DFT results

r2SCAN+rVV10 predicts that Ag2MgP2S6 [C2/c] (at 300 K) has a median speed of heat-carrying phonons along the highest-κ direction of 1.8 km/s and a median heat-carrier lifetime in the most thermally conductive direction of 14 ps.
r2SCAN predicts that Cu2HfTe2Se [C2/m, monoclinic] (temperature: 600 K) has a median vg of heat-carrying phonons along the direction of lowest κ of 1.2 km/s and a median lifetime of heat-carrying phonons along the direction of lowest thermal conductivity of 20 ps.
r2SCAN predicts that Al3BC3 [P63cm, hexagonal] (temperature: 300 K) has a median speed of heat-carrying phonons along the highest-κ direction of 4.8 km/s and a median heat-carrier lifetime in the most thermally conductive direction of 55 ps.
r2SCAN+rVV10 predicts that WMoS4 [P-6m2, hexagonal] (temperature: 300 K) has a median speed of heat-carrying phonons along the highest-κ direction of 2.7 km/s and a median heat-carrier lifetime in the most thermally conductive direction of 59 ps.
r2SCAN gives AgPt2Se3 [P-3m1, trigonal] (temperature: 600 K) a median vg of heat-carrying phonons along the direction of lowest κ of 1.0 km/s and a median lifetime of heat-carrying phonons along the direction of lowest thermal conductivity of 7.0 ps.
r2SCAN+U gives VO(SeO3) [P21/c, monoclinic] (temperature: 600 K) a median speed of heat-carrying phonons along the highest-κ direction of 3.0 km/s and a median heat-carrier lifetime in the most thermally conductive direction of 3.1 ps.
r2SCAN gives RbYS4 [P4/nbm, tetragonal] (temperature: 600 K) a median speed of heat-carrying phonons along the highest-κ direction of 1.9 km/s and a median heat-carrier lifetime in the most thermally conductive direction of 2.3 ps.
r2SCAN gives BaNd2O4 [Pnma, orthorhombic] (temperature: 300 K) a median speed of heat-carrying phonons along the highest-κ direction of 1.8 km/s and a median heat-carrier lifetime in the most thermally conductive direction of 4.3 ps.
r2SCAN+rVV10 predicts that KMgAs [P4/nmm] (at 600 K) has a median speed of heat-carrying phonons along the highest-κ direction of 2.0 km/s and a median heat-carrier lifetime in the most thermally conductive direction of 4.0 ps.
r2SCAN gives La2CuAlS5 [Cmc21, orthorhombic] (temperature: 600 K) a median speed of heat-carrying phonons along the highest-κ direction of 1.7 km/s and a median heat-carrier lifetime in the most thermally conductive direction of 2.0 ps.
r2SCAN+U predicts that SrNi2O4 [P21/m, monoclinic] (temperature: 300 K) has a median speed of heat-carrying phonons along the highest-κ direction of 2.4 km/s and a median heat-carrier lifetime in the most thermally conductive direction of 3.7 ps.
r2SCAN+rVV10 gives W3MoSe4S4 [P3m1, trigonal] (temperature: 600 K) a median speed of heat-carrying phonons along the highest-κ direction of 2.4 km/s and a median heat-carrier lifetime in the most thermally conductive direction of 28 ps.